Computed values

When the initial uptake of bis(ethylcyclopentadienyl)ruthenium after the inhibitor acetic acid (100 Pa; a full layer wherever it stays) on TiN(111), with a full layer of O in the places of the next N, and H on one O in three versus methylated amorphous SiO2 (a model of SiOCH), with 2.8 Si-CH3 and 1.4 OH per nm² (under 10 Pa of precursor) is calculated with transition-state theory on r2SCAN+rVV10 (no better than guessing on published processes) (remark: this method missed its lab check on sticking probabilities; first steps on ideal surfaces, not a film's selectivity; one patch of a glass that a learned potential made; the limits are for a further step that takes 1 s or no time; the slab may have a lower form; this approach missed its lab check on selectivity; uptake on oxidised TiN is rough), the lower limit of log10 of the uptake rate on oxidised TiN over that on SiOCH (150 °C) is 12.7 and the upper limit of log10 of the uptake rate on oxidised TiN over that on SiOCH (150 °C) is 29.3.